Relaxed structures from a DFT study of an As vacancy near the interface of Al2O3 on As-terminated GaAs(001)

They can include metastable forms and reference structures, such as a clean host or a free molecule. Learned potentials proposed many of the starting structures, and made any amorphous part.

A periodic cell (Al56As55Ga48H4O78, charge +3), relaxed in HSE06:
241
Lattice="11.3358 0 0 0 11.3358 0 -0.0883 -0.3394 31.3893" pbc="T T T"
As 9.621 3.479 0.022
As 3.601 3.536 0.266
As 1.109 6.54 0.264
As 7.548 7.344 0.304
As 0.862 0.4 0.368
H 0.052 5.482 0.54
As 10.322 10.047 0.55
As 4.853 10.165 0.73
As 6.549 0.592 0.916
Ga 8.597 5.315 1.327
Ga 11.17 2.522 1.567
Ga 5.361 2.684 1.709
Ga 2.712 5.305 1.662
Ga 0.032 8.092 1.783
Ga 5.893 8.188 1.848
Ga 2.75 11.023 1.859
Ga 8.574 10.968 2.054
As 7.075 3.991 2.937
As 4.232 6.766 3.041
As 1.317 3.866 3.115
As 9.833 6.696 3.103
As 1.434 9.502 3.242
As 4.118 1.176 3.264
As 9.945 1.184 3.277
As 7.139 9.556 3.429
Ga 5.661 5.323 4.409
Ga 8.395 2.611 4.485
Ga 11.296 5.328 4.5
Ga 2.674 2.54 4.63
Ga 2.866 8.095 4.596
Ga -0.003 10.987 4.603
Ga 5.588 11.039 4.612
Ga 8.557 8.075 4.676
As 4.193 4.006 5.947
As 7.097 1.127 5.986
As 9.877 3.901 5.984
As 1.397 6.703 5.989
As 6.974 6.706 6.021
As 4.213 9.582 6.029
As 9.936 9.567 6.046
As 1.364 1.067 6.073
Ga 5.32 2.249 7.112
Ga 8.761 5.632 7.17
Ga 11.295 2.506 7.447
Ga 0.048 8.17 7.415
Ga 5.648 8.211 7.446
Ga 8.472 10.98 7.423
Ga 2.776 5.329 7.453
Ga 2.792 10.981 7.457
As 9.898 1.057 8.848
As 4.192 6.799 8.837
As 4.217 1.088 8.896
As 1.376 3.907 8.858
As 9.938 6.8 8.896
As 1.402 9.564 8.881
As 7.066 9.598 8.858
Ga 2.771 2.51 10.291
Ga -0.004 5.325 10.284
Ga 2.788 8.192 10.347
Ga 8.485 8.213 10.284
Ga -0.021 10.947 10.306
Ga 5.673 11.008 10.287
Ga 8.758 2.206 10.624
Ga 5.355 5.678 10.604
As 1.389 1.05 11.675
As 4.213 3.914 11.721
As 9.842 4.02 11.733
As 1.384 6.722 11.725
As 4.231 9.637 11.695
As 9.873 9.574 11.743
As 7.042 1.044 11.802
As 7.13 6.793 11.756
Ga 11.263 2.456 13.04
Ga 11.262 8.099 13.138
Ga 5.676 8.274 13.116
Ga 5.702 2.601 13.17
Ga 2.791 5.344 13.21
Ga 2.824 11.03 13.165
Ga 8.427 5.351 13.325
Ga 8.507 10.956 13.279
As 1.353 3.79 14.445
As 4.248 1.209 14.484
As 4.302 6.837 14.501
As 1.381 9.509 14.462
As 9.958 1.1 14.554
As 7.035 3.913 14.725
As 9.903 6.762 14.688
As 7.037 9.551 14.662
Ga 5.66 -0.162 15.923
Ga 11.22 5.062 15.924
Ga 2.842 8.21 15.928
Ga 0.114 10.974 15.933
Ga 2.789 2.508 16.007
Ga 8.543 2.432 16.11
Ga 5.491 5.352 16.061
Ga 8.543 8.239 16.193
As 1.921 6.104 16.976
As 3.704 10.232 17.154
As 9.545 10.204 17.162
As 1.864 0.621 17.39
As 3.674 4.384 17.424
As 7.022 1.074 17.537
As 10.156 3.585 17.499
As 7.064 6.682 17.524
H 5.936 2.177 17.656
H 1.47 6.4 18.381
Al 8.713 5.187 18.606
Al 10.016 9.845 19.446
Al 4.236 10.248 19.526
O 9.745 6.095 19.696
Al 6.38 7.382 19.751
O 10.88 8.328 19.937
O 5.043 8.704 20.003
O 5.321 0.271 20.1
O 8.2 4.307 20.139
O 8.377 10.121 20.118
O 2.216 7.459 20.235
O 2.556 10.29 20.159
O 2.726 1.957 20.267
Al 7.256 0.104 20.376
O 5.478 3.231 20.423
Al 1.171 9.052 20.398
O 0.056 10.641 20.42
Al 1.476 0.548 20.458
O 5.117 6.239 20.454
O 8.248 1.579 20.571
Al 4.442 1.779 20.591
O 0.259 1.941 20.619
O 0.361 4.611 20.624
Al 3.923 7.529 20.711
Al 7.248 3.054 20.82
O 2.846 4.657 20.812
Al 1.552 5.882 20.82
O 7.742 7.728 20.794
Al 9.894 4.743 20.937
Al 9.592 7.407 20.918
Al 1.535 3.243 20.953
Al 4.594 4.677 21.149
Al 9.984 1.645 21.301
Al 7.868 9.203 21.888
O 9.687 3.254 22.067
O 9.606 8.888 22.139
O 9.739 6.045 22.173
O 1.054 9.03 22.17
O 7.211 10.89 22.152
O 1.785 0.597 22.298
O 4.401 1.687 22.355
O 3.759 7.705 22.442
Al 10.931 10.104 22.399
O 10.145 0.385 22.505
O 1.327 6.35 22.525
O 7.011 2.894 22.592
O 1.484 3.423 22.889
O 4.853 4.507 22.86
O 4.157 10.228 22.924
Al 3.42 0.373 23.039
Al 2.07 7.899 23.026
O 6.677 8.495 23.169
Al 4.937 8.792 23.272
Al 5.45 2.603 23.446
Al 8.566 3.047 23.421
Al 1.353 1.781 23.575
Al 1.315 5.035 23.707
Al 7.519 0.212 23.777
Al 9.535 5.92 23.897
O 8.643 1.536 24.237
O 11.21 10.317 24.196
O 6.013 0.925 24.365
O 8.49 4.497 24.366
Al 10.053 0.396 24.532
O 2.745 1.117 24.504
O 8.757 7.377 24.46
O -0.029 1.788 24.608
Al 4.607 5.041 24.593
O 11.098 5.34 24.643
O 2.765 5.586 24.586
O 8.666 10.401 24.57
O 2.066 8.479 24.677
Al 6.741 7.65 24.823
O 4.93 8.232 24.942
O 4.97 3.311 24.954
O 6.283 5.922 25.026
Al 9.123 8.872 25.341
Al 0.785 9.51 25.406
Al 7.497 4.879 25.83
Al 3.49 8.987 25.808
O 4.241 10.586 25.946
Al 5.603 0.354 25.991
Al 2.853 0.526 26.186
O 7.58 8.5 26.267
O 10.733 8.738 26.293
Al -0.009 1.972 26.378
Al 2.735 6.021 26.364
O 1.91 10.331 26.416
O 10.312 0.514 26.51
O 4.144 5.022 26.488
Al 10.825 5.099 26.463
O 8.998 5.592 26.603
Al 4.738 3.375 26.722
O 4.458 1.503 26.837
O 1.707 1.849 26.829
O 6.98 0.041 26.918
O 1.136 5.603 26.95
O 10.638 3.451 26.982
O 6.557 3.83 26.967
O 3.171 7.666 26.967
Al 7.721 8.386 27.988
Al 11.121 8.675 28.1
Al 10.334 0.315 28.272
O 3.779 3.139 28.425
Al 8.84 5.629 28.375
O 7.441 6.723 28.503
Al 6.944 0.129 28.625
Al 1.722 2.344 28.565
O 9.414 8.596 28.623
Al 4.454 1.386 28.726
Al 6.815 3.559 28.729
O 10.554 5.493 28.669
O 1.041 7.608 28.682
O 0.188 10.33 28.677
O 11.21 1.76 28.756
Al 2.957 7.697 28.754
O 8.484 4.006 28.887
Al 1.051 5.725 28.858
O 5.149 -0.247 29.001
O 6.244 1.916 28.992
Al 10.563 3.532 29.024
O 8.802 0.015 29.11
O 2.67 0.887 29.082
O 1.08 3.888 29.141
O 2.906 5.892 29.084
O 7.116 9.523 29.223
O 4.845 7.78 29.299
O 5.669 4.851 29.419
O 2.946 9.417 29.381
Al 1.758 10.736 29.52
Al 3.907 4.486 29.608
Al 6.111 6.563 29.727
Al 4.762 9.535 29.718
Al 8.807 9.731 29.929
H 6.835 0.44 30.857

A periodic cell (Al56As55Ga48H4O78, charge +2, net moment 1 μB), relaxed in HSE06:
241
Lattice="11.3358 0 0 0 11.3358 0 -0.0883 -0.3394 31.3893" pbc="T T T"
As 9.624 3.481 0.03
As 3.605 3.537 0.271
As 1.109 6.534 0.267
As 7.55 7.348 0.309
As 0.862 0.404 0.377
H 0.049 5.476 0.533
As 10.323 10.048 0.556
As 4.851 10.161 0.74
As 6.547 0.587 0.925
Ga 8.589 5.312 1.347
Ga 11.169 2.532 1.592
Ga 5.364 2.687 1.725
Ga 2.706 5.298 1.679
Ga 0.032 8.086 1.792
Ga 5.896 8.187 1.866
Ga 2.749 11.026 1.874
Ga 8.571 10.961 2.07
As 7.075 3.99 2.957
As 1.316 3.866 3.143
As 9.832 6.694 3.112
As 4.233 6.76 3.051
As 1.432 9.498 3.248
As 4.121 1.179 3.274
As 9.942 1.182 3.287
As 7.138 9.554 3.45
Ga 5.66 5.325 4.441
Ga 8.397 2.605 4.517
Ga 11.28 5.325 4.533
Ga 2.864 8.091 4.608
Ga -0.002 10.986 4.618
Ga 5.588 11.048 4.64
Ga 2.691 2.542 4.661
Ga 8.558 8.064 4.701
As 7.089 1.131 6.009
As 9.861 3.906 6.012
As 4.209 3.999 5.976
As 1.395 6.699 5.999
As 6.984 6.701 6.037
As 4.211 9.579 6.037
As 1.366 1.066 6.082
As 9.936 9.564 6.056
Ga 5.412 2.336 7.23
Ga 8.652 5.526 7.294
Ga 0.038 8.158 7.428
Ga 8.479 10.988 7.435
Ga 11.283 2.496 7.458
Ga 2.788 5.335 7.466
Ga 5.638 8.194 7.456
Ga 2.793 10.98 7.469
As 4.217 1.084 8.9
As 9.868 1.083 8.864
As 1.377 3.903 8.863
As 4.224 6.763 8.855
As 9.927 6.785 8.897
As 1.401 9.555 8.89
As 7.066 9.591 8.861
Ga 2.783 2.508 10.303
Ga -0.015 5.319 10.291
Ga 2.811 8.165 10.341
Ga 8.481 8.192 10.294
Ga 5.675 11.013 10.293
Ga 11.296 10.961 10.3
Ga 8.567 2.397 10.439
Ga 5.568 5.453 10.393
As 1.386 1.043 11.673
As 4.233 3.926 11.696
As 9.837 3.997 11.722
As 1.388 6.717 11.719
As 7.115 6.755 11.729
As 4.235 9.624 11.691
As 9.871 9.573 11.737
As 7.057 1.07 11.767
Ga 11.249 2.448 13.022
Ga 5.688 2.584 13.138
Ga 11.261 8.095 13.126
Ga 5.679 8.239 13.086
Ga 2.808 5.334 13.18
Ga 2.826 11.019 13.155
Ga 8.502 10.976 13.243
Ga 8.438 5.35 13.289
As 1.357 3.783 14.425
As 9.952 1.099 14.55
As 4.25 1.199 14.482
As 4.304 6.825 14.494
As 1.38 9.503 14.46
As 7.036 9.547 14.628
As 7.035 3.903 14.699
As 9.904 6.753 14.68
Ga 11.226 5.053 15.907
Ga 2.84 8.194 15.916
Ga 0.11 10.972 15.922
Ga 5.66 11.154 15.911
Ga 2.788 2.502 15.993
Ga 5.494 5.333 16.042
Ga 8.534 2.435 16.1
Ga 8.539 8.24 16.163
As 1.928 6.086 16.976
As 3.698 10.22 17.148
As 9.545 10.195 17.156
As 1.861 0.614 17.388
As 3.683 4.368 17.42
As 7.024 1.053 17.539
As 10.148 3.588 17.494
As 7.061 6.683 17.514
H 5.93 2.147 17.676
H 1.474 6.373 18.385
Al 8.712 5.195 18.598
Al 10.021 9.844 19.433
Al 4.234 10.25 19.512
O 9.742 6.1 19.697
Al 6.383 7.383 19.739
O 10.884 8.33 19.943
O 5.046 8.71 20.002
O 5.313 0.274 20.097
O 8.198 4.315 20.141
O 8.386 10.123 20.12
O 2.219 7.466 20.239
O 2.559 10.293 20.164
Al 7.26 0.112 20.34
O 2.725 1.965 20.269
Al 1.477 0.553 20.443
O 5.478 3.234 20.425
Al 1.175 9.057 20.398
O 0.056 10.644 20.421
O 5.119 6.243 20.455
O 8.251 1.585 20.567
Al 4.442 1.781 20.586
O 0.259 1.946 20.616
O 0.359 4.616 20.626
Al 3.928 7.535 20.708
Al 7.249 3.057 20.816
O 2.845 4.663 20.814
Al 1.551 5.888 20.815
O 7.74 7.734 20.793
Al 9.891 4.748 20.932
Al 9.589 7.412 20.919
Al 1.534 3.249 20.95
Al 4.593 4.681 21.145
Al 9.983 1.649 21.296
Al 7.868 9.216 21.875
O 9.689 3.259 22.066
O 9.603 8.892 22.142
O 7.208 10.901 22.137
O 9.738 6.048 22.174
O 1.055 9.035 22.17
O 1.782 0.603 22.294
O 4.401 1.689 22.352
O 3.762 7.71 22.441
Al 10.93 10.109 22.392
O 10.145 0.391 22.503
O 1.328 6.355 22.523
O 7.011 2.898 22.59
O 1.481 3.429 22.891
O 4.851 4.51 22.858
O 4.148 10.231 22.942
Al 3.416 0.379 23.034
Al 2.072 7.903 23.022
O 6.679 8.507 23.169
Al 4.939 8.798 23.272
Al 5.45 2.607 23.443
Al 8.566 3.052 23.418
Al 1.351 1.785 23.572
Al 1.313 5.041 23.708
Al 7.518 0.217 23.763
Al 9.535 5.924 23.899
O 8.642 1.54 24.232
O 11.207 10.32 24.192
O 6.015 0.928 24.364
O 8.489 4.501 24.366
Al 10.051 0.4 24.53
O 2.744 1.123 24.502
O 8.756 7.381 24.461
O -0.029 1.79 24.609
Al 4.607 5.044 24.591
O 11.099 5.348 24.648
O 2.765 5.588 24.587
O 8.663 10.407 24.567
O 2.064 8.477 24.675
Al 6.743 7.656 24.822
O 4.931 8.235 24.942
O 4.973 3.314 24.954
O 6.285 5.926 25.023
Al 9.122 8.879 25.339
Al 0.784 9.512 25.401
Al 7.497 4.883 25.831
Al 3.489 8.994 25.806
O 4.245 10.59 25.949
Al 5.607 0.359 25.993
Al 2.855 0.532 26.184
O 7.581 8.506 26.267
O 10.733 8.743 26.292
Al -0.01 1.975 26.381
Al 2.737 6.025 26.366
O 1.913 10.334 26.405
O 10.311 0.515 26.51
O 4.147 5.026 26.485
Al 10.825 5.104 26.473
O 8.994 5.597 26.604
Al 4.74 3.379 26.724
O 4.46 1.508 26.837
O 1.708 1.852 26.828
O 6.98 0.047 26.924
O 10.635 3.453 26.98
O 6.558 3.834 26.969
O 1.14 5.606 26.952
O 3.172 7.672 26.966
Al 7.723 8.393 27.99
Al 11.123 8.68 28.101
Al 10.335 0.317 28.274
O 3.781 3.145 28.425
Al 8.838 5.635 28.376
O 7.439 6.729 28.503
Al 6.944 0.128 28.633
Al 1.721 2.346 28.567
O 9.416 8.6 28.622
Al 4.454 1.39 28.731
Al 6.814 3.564 28.733
O 10.555 5.499 28.658
O 1.043 7.612 28.681
O 0.193 10.335 28.674
O 11.211 1.763 28.752
Al 2.959 7.701 28.755
O 8.484 4.011 28.887
Al 1.053 5.729 28.867
O 5.147 -0.245 29.004
O 6.243 1.92 28.993
Al 10.561 3.534 29.038
O 8.805 0.015 29.112
O 2.67 0.89 29.081
O 1.079 3.891 29.14
O 2.91 5.896 29.081
O 7.12 9.529 29.222
O 4.845 7.787 29.3
O 5.67 4.857 29.417
O 2.943 9.422 29.383
Al 1.755 10.742 29.537
Al 3.909 4.489 29.617
Al 6.113 6.57 29.735
Al 4.755 9.541 29.73
Al 8.809 9.731 29.938
H 6.837 0.422 30.864

A periodic cell (Al56As55Ga48H4O78, charge +1), relaxed in HSE06:
241
Lattice="11.3358 0 0 0 11.3358 0 -0.0883 -0.3394 31.3893" pbc="T T T"
As 9.603 3.482 0.04
As 3.573 3.548 0.294
As 1.076 6.534 0.274
As 7.525 7.34 0.326
As 0.832 0.403 0.389
H 0.008 5.479 0.516
As 10.291 10.048 0.58
As 4.83 10.163 0.751
As 6.522 0.592 0.943
Ga 8.557 5.302 1.388
Ga 11.13 2.534 1.627
Ga 2.644 5.293 1.723
Ga 5.342 2.703 1.75
Ga -0.005 8.073 1.817
Ga 5.862 8.181 1.884
Ga 2.721 11.02 1.885
Ga 8.535 10.957 2.109
As 7.054 3.987 2.996
As 9.799 6.682 3.145
As 4.199 6.75 3.064
As 1.228 3.88 3.204
As 4.088 1.183 3.274
As 9.905 1.187 3.317
As 1.401 9.494 3.254
As 7.111 9.527 3.477
Ga 5.658 5.362 4.483
Ga 8.409 2.639 4.594
Ga 2.823 8.079 4.62
Ga 5.558 11.041 4.637
Ga 11.306 10.983 4.633
Ga 2.649 2.542 4.664
Ga 11.153 5.297 4.661
Ga 8.519 8.024 4.758
As 7.076 1.11 6.008
As 4.178 4 5.963
As 1.363 6.682 6.016
As 4.165 9.593 6.024
As 1.32 1.082 6.091
As 6.993 6.665 6.102
As 9.915 9.553 6.064
As 9.656 3.998 6.217
Ga 5.345 2.284 7.166
Ga 11.227 2.548 7.439
Ga 11.306 8.102 7.446
Ga 5.595 8.185 7.406
Ga 2.793 5.352 7.486
Ga 2.743 10.971 7.467
Ga 8.453 10.959 7.454
Ga 8.072 5.247 7.853
As 9.905 1.045 8.85
As 4.205 1.056 8.885
As 1.383 3.892 8.86
As 4.281 6.734 8.859
As 9.843 6.712 8.857
As 1.398 9.498 8.876
As 7.068 9.536 8.857
Ga 6.028 5.297 9.93
Ga -0.019 5.346 10.243
Ga 2.853 2.548 10.303
Ga 2.861 8.132 10.315
Ga 8.544 8.171 10.31
Ga 0.021 10.944 10.294
Ga 5.7 10.989 10.254
Ga 8.718 2.281 10.541
As 4.437 4.011 11.5
As 1.442 1.055 11.652
As 9.89 3.998 11.728
As 1.418 6.705 11.689
As 7.126 6.719 11.667
As 4.262 9.616 11.672
As 9.918 9.583 11.735
As 7.072 1.043 11.762
Ga -0.024 2.447 13.018
Ga 2.933 5.318 13.046
Ga 5.722 8.206 13.027
Ga 5.703 2.621 13.067
Ga -0.031 8.088 13.105
Ga 2.866 11.02 13.133
Ga 8.542 10.966 13.238
Ga 8.451 5.365 13.25
As 4.3 1.211 14.447
As 1.455 3.8 14.363
As 1.416 9.505 14.444
As 9.991 1.103 14.541
As 4.345 6.816 14.458
As 7.064 9.527 14.597
As 7.068 3.896 14.67
As 9.939 6.747 14.654
Ga -0.043 5.053 15.851
Ga 2.882 8.187 15.88
Ga 0.145 10.972 15.907
Ga 5.704 11.154 15.878
Ga 2.835 2.506 15.959
Ga 5.529 5.324 16.007
Ga 8.57 2.444 16.082
Ga 8.571 8.234 16.136
As 1.976 6.083 16.958
As 3.734 10.224 17.122
As 9.579 10.186 17.142
As 1.9 0.622 17.367
As 3.727 4.365 17.403
As 7.063 1.045 17.529
As 10.196 3.608 17.46
As 7.085 6.681 17.502
H 5.963 2.132 17.673
H 1.51 6.362 18.366
Al 8.744 5.198 18.577
Al 10.034 9.843 19.42
Al 4.243 10.254 19.488
O 9.752 6.104 19.701
Al 6.394 7.383 19.724
O 10.892 8.332 19.951
O 5.055 8.713 19.994
O 5.319 0.278 20.089
O 8.221 4.303 20.121
O 8.402 10.124 20.118
O 2.228 7.47 20.24
O 2.571 10.295 20.156
Al 7.271 0.115 20.315
O 2.732 1.971 20.272
Al 1.486 0.557 20.437
O 5.487 3.238 20.425
Al 1.185 9.063 20.395
O 0.067 10.647 20.416
O 5.128 6.247 20.456
O 8.261 1.586 20.57
Al 4.45 1.783 20.582
O 0.266 1.949 20.618
O 0.365 4.619 20.631
Al 3.938 7.542 20.705
Al 7.26 3.06 20.808
O 2.85 4.666 20.816
Al 1.557 5.892 20.812
O 7.743 7.737 20.792
Al 9.896 4.75 20.931
Al 9.593 7.415 20.92
Al 1.539 3.252 20.952
Al 4.6 4.685 21.142
Al 9.99 1.651 21.296
Al 7.872 9.221 21.869
O 9.695 3.261 22.069
O 9.606 8.892 22.146
O 7.212 10.904 22.127
O 9.735 6.047 22.178
O 1.063 9.042 22.169
O 1.788 0.608 22.294
O 4.409 1.692 22.351
O 3.768 7.716 22.438
Al 10.934 10.11 22.39
O 10.152 0.392 22.503
O 1.332 6.358 22.522
O 7.015 2.907 22.585
O 1.481 3.433 22.895
O 4.852 4.512 22.859
Al 3.42 0.386 23.035
Al 2.077 7.907 23.02
O 4.148 10.236 22.953
O 6.681 8.512 23.172
Al 4.941 8.803 23.274
Al 5.454 2.615 23.441
Al 8.569 3.055 23.417
Al 1.351 1.788 23.574
Al 1.31 5.047 23.711
Al 7.518 0.218 23.756
Al 9.533 5.925 23.904
O 8.644 1.54 24.226
O 11.205 10.316 24.192
O 6.019 0.932 24.365
O 8.486 4.501 24.369
Al 10.052 0.399 24.532
O 2.746 1.13 24.503
O 8.754 7.384 24.464
O -0.027 1.786 24.613
Al 4.604 5.046 24.595
O 2.762 5.591 24.59
O 8.66 10.409 24.566
O 11.096 5.354 24.653
O 2.063 8.475 24.675
Al 6.742 7.66 24.825
O 4.93 8.239 24.944
O 4.975 3.316 24.956
O 6.282 5.929 25.026
Al 9.119 8.882 25.343
Al 0.781 9.509 25.402
Al 7.492 4.884 25.836
Al 3.485 9 25.809
Al 5.607 0.366 25.996
O 4.246 10.595 25.951
Al 2.854 0.536 26.186
O 7.578 8.51 26.271
O 10.729 8.745 26.295
Al -0.015 1.976 26.389
Al 2.733 6.027 26.375
O 1.915 10.334 26.396
O 10.306 0.513 26.51
O 4.143 5.027 26.485
Al 10.82 5.108 26.487
O 8.986 5.602 26.607
Al 4.736 3.381 26.731
O 4.454 1.513 26.841
O 1.705 1.853 26.832
O 6.976 0.056 26.933
O 10.625 3.455 26.974
O 6.552 3.837 26.975
O 1.137 5.607 26.958
O 3.168 7.676 26.968
Al 7.716 8.397 27.997
Al 11.114 8.684 28.109
Al 10.327 0.316 28.278
O 3.773 3.148 28.434
Al 8.827 5.641 28.382
O 7.427 6.734 28.506
Al 6.935 0.131 28.644
Al 1.714 2.349 28.574
O 9.408 8.604 28.628
Al 4.444 1.393 28.742
O 11.203 1.766 28.745
Al 6.803 3.569 28.745
O 10.547 5.502 28.652
O 1.036 7.615 28.681
O 0.188 10.339 28.674
Al 2.953 7.706 28.761
O 8.473 4.018 28.889
Al 1.045 5.734 28.882
O 5.137 -0.243 29.008
O 6.233 1.924 28.999
O 8.798 0.017 29.114
O 2.66 0.891 29.088
Al 10.55 3.534 29.059
O 1.067 3.893 29.143
O 2.903 5.899 29.082
O 7.112 9.535 29.225
O 4.834 7.793 29.303
O 5.657 4.859 29.422
O 2.93 9.426 29.387
Al 3.894 4.49 29.638
Al 1.742 10.746 29.561
Al 6.101 6.573 29.748
Al 4.742 9.546 29.745
Al 8.797 9.736 29.953
H 6.836 0.403 30.882

A periodic cell (Al56As55Ga48H4O78, charge -1), relaxed in HSE06:
241
Lattice="11.3358 0 0 0 11.3358 0 -0.0883 -0.3394 31.3893" pbc="T T T"
As 9.606 3.448 0.247
As 3.599 3.56 0.307
As 1.132 6.547 0.312
As 0.85 0.422 0.416
As 7.539 7.338 0.352
H 0.057 5.497 0.539
As 10.308 10.062 0.588
As 4.85 10.166 0.771
As 6.541 0.604 0.948
Ga 8.54 5.321 1.511
Ga 11.213 2.55 1.798
Ga 5.368 2.722 1.787
Ga 2.681 5.292 1.78
Ga 0.022 8.083 1.845
Ga 5.889 8.18 1.933
Ga 2.749 11.041 1.922
Ga 8.56 10.979 2.131
As 7.054 3.984 3.083
As 4.24 6.726 3.12
As 9.844 6.684 3.181
As 4.122 1.201 3.311
As 1.345 3.884 3.335
As 1.431 9.501 3.273
As 9.924 1.182 3.385
As 7.136 9.558 3.496
Ga 5.63 5.31 4.624
Ga 2.849 8.072 4.648
Ga 8.406 2.61 4.699
Ga 11.174 5.284 4.731
Ga 0.016 10.99 4.679
Ga 5.591 11.075 4.697
Ga 8.545 8.044 4.761
Ga 2.833 2.575 4.852
As 1.419 6.655 6.048
As 4.165 9.614 6.033
As 1.351 1.107 6.125
As 7.063 1.098 6.089
As 7.004 6.722 6.098
As 9.977 9.515 6.065
As 4.442 3.865 6.258
As 9.64 4.029 6.281
Ga 5.601 8.223 7.424
Ga 8.511 10.945 7.408
Ga 11.204 2.533 7.477
Ga 2.866 5.285 7.49
Ga 0.038 8.103 7.472
Ga 2.78 11.01 7.503
Ga 6.044 2.44 7.917
Ga 8.043 5.402 7.93
As 4.237 1.061 8.889
As 9.838 1.056 8.861
As 1.372 3.896 8.877
As 4.249 6.775 8.855
As 9.883 6.774 8.876
As 1.394 9.546 8.89
As 7.059 9.583 8.866
Ga 8.025 2.41 9.9
Ga 6.073 5.429 9.885
Ga 2.864 2.527 10.287
Ga 11.217 5.277 10.271
Ga 2.795 8.118 10.317
Ga 8.525 8.211 10.301
Ga 5.612 10.968 10.308
Ga 11.3 10.987 10.28
As 9.611 3.848 11.484
As 4.44 4.037 11.463
As 1.395 1.078 11.646
As 7.05 1.037 11.713
As 1.356 6.664 11.677
As 7.11 6.775 11.694
As 4.19 9.572 11.702
As 9.9 9.599 11.741
Ga 11.136 2.469 12.875
Ga 5.672 2.59 13.005
Ga 2.894 5.288 13.009
Ga 5.673 8.206 13.049
Ga 8.443 5.297 13.141
Ga 11.267 8.07 13.085
Ga 2.805 11.022 13.118
Ga 8.492 10.997 13.187
As 1.346 3.775 14.278
As 4.255 1.213 14.428
As 1.366 9.494 14.441
As 9.943 1.113 14.513
As 4.292 6.789 14.458
As 7.028 3.878 14.631
As 9.884 6.706 14.606
As 7.025 9.548 14.586
Ga 11.248 5.037 15.808
Ga 2.745 2.495 15.889
Ga 2.833 8.17 15.866
Ga 0.091 10.978 15.876
Ga 5.656 11.159 15.866
Ga 8.527 2.446 16.05
Ga 5.479 5.279 15.973
Ga 8.524 8.21 16.074
As 1.925 6.053 16.949
As 3.685 10.221 17.104
As 9.535 10.159 17.109
As 1.847 0.615 17.358
As 10.16 3.594 17.443
As 3.662 4.322 17.363
As 7.038 1.029 17.537
As 7.05 6.654 17.472
H 5.943 2.114 17.731
H 1.431 6.277 18.366
Al 8.722 5.192 18.543
Al 10.039 9.843 19.373
Al 4.241 10.26 19.449
O 9.746 6.102 19.658
Al 6.391 7.38 19.681
O 10.895 8.33 19.92
O 5.061 8.721 19.963
O 5.302 0.282 20.077
O 8.214 4.312 20.116
O 8.419 10.133 20.105
O 2.578 10.29 20.141
Al 7.275 0.125 20.249
O 2.241 7.48 20.202
O 2.736 1.98 20.253
Al 1.496 0.553 20.393
O 5.49 3.25 20.428
O 5.127 6.253 20.446
Al 1.191 9.063 20.356
O 0.073 10.641 20.385
O 8.259 1.594 20.571
Al 4.453 1.792 20.564
O 0.271 1.944 20.622
O 0.369 4.621 20.604
Al 3.946 7.556 20.677
Al 7.262 3.068 20.809
O 2.856 4.666 20.792
Al 1.568 5.896 20.751
O 7.734 7.744 20.756
Al 1.544 3.255 20.921
Al 9.895 4.75 20.889
Al 9.582 7.415 20.869
Al 4.601 4.696 21.14
Al 9.988 1.648 21.289
Al 7.871 9.229 21.831
O 9.702 3.266 22.057
O 9.724 6.053 22.129
O 9.599 8.871 22.114
O 1.066 9.035 22.132
O 7.2 10.905 22.095
O 1.827 0.594 22.259
O 4.425 1.708 22.339
Al 10.925 10.08 22.345
O 3.777 7.727 22.413
O 10.14 0.356 22.465
O 1.366 6.359 22.47
O 7.022 2.942 22.591
O 1.499 3.435 22.869
O 4.842 4.531 22.865
Al 3.453 0.387 23.019
Al 2.085 7.91 22.986
O 4.175 10.235 22.959
O 6.694 8.506 23.161
Al 4.955 8.793 23.264
Al 5.461 2.634 23.441
Al 8.583 3.074 23.417
Al 1.389 1.778 23.519
Al 7.507 0.22 23.723
Al 1.337 5.059 23.663
Al 9.54 5.955 23.85
O 8.652 1.534 24.183
O 11.167 10.249 24.158
O 6.02 0.94 24.355
O 8.522 4.526 24.374
Al 10.045 0.364 24.468
O 2.77 1.139 24.483
O 0 1.689 24.517
O 8.769 7.393 24.461
O 8.639 10.407 24.547
Al 4.614 5.059 24.613
O 11.123 5.425 24.567
O 2.753 5.587 24.6
O 2.064 8.467 24.644
Al 6.756 7.667 24.826
O 4.934 8.228 24.934
O 5.007 3.332 24.965
O 6.316 5.935 25.041
Al 9.131 8.894 25.341
Al 0.777 9.493 25.376
Al 3.48 8.999 25.792
Al 7.544 4.907 25.862
O 4.253 10.591 25.938
Al 5.606 0.372 25.99
Al 2.86 0.536 26.172
Al -0.011 1.954 26.27
O 7.597 8.506 26.278
O 10.735 8.757 26.299
O 1.922 10.327 26.349
Al 10.842 5.078 26.353
Al 2.712 6.018 26.399
O 10.316 0.505 26.486
O 4.148 5.041 26.477
Al 4.764 3.398 26.747
O 10.641 3.44 26.664
O 9.052 5.611 26.656
O 4.446 1.514 26.826
O 1.673 1.815 26.831
O 6.971 0.062 26.93
O 6.587 3.863 26.99
O 1.091 5.618 26.974
O 3.149 7.681 26.958
Al 7.744 8.384 28.01
Al 11.126 8.725 28.116
Al 10.309 0.368 28.264
O 3.85 3.175 28.418
Al 8.87 5.599 28.436
O 7.467 6.719 28.525
Al 6.926 0.134 28.644
Al 1.599 2.318 28.571
O 9.427 8.63 28.635
Al 4.433 1.413 28.743
O 1.024 7.624 28.686
O 0.197 10.392 28.664
O 11.115 1.852 28.777
Al 6.807 3.574 28.77
Al 2.95 7.712 28.759
O 10.546 5.43 28.878
Al 1.029 5.73 28.911
O 5.121 -0.235 29.005
O 6.237 1.922 28.991
O 8.478 3.99 28.967
O 2.897 5.896 29.041
O 8.791 0.034 29.103
O 2.633 0.92 29.085
O 1.091 3.88 29.211
O 7.12 9.537 29.216
O 4.836 7.796 29.305
Al 10.558 3.574 29.438
O 5.667 4.877 29.432
O 2.925 9.434 29.385
Al 3.901 4.495 29.642
Al 1.743 10.761 29.598
Al 6.123 6.583 29.769
Al 4.738 9.553 29.763
Al 8.803 9.76 29.963
H 6.854 0.393 30.88
